Simulation summary

r2SCAN+D3(BJ) predicts that Ge3Si3N8 in P-6 has a calculated widest gap near the Fermi level of 3.547 eV and a calculated gap between filled and empty levels of 3.547 eV.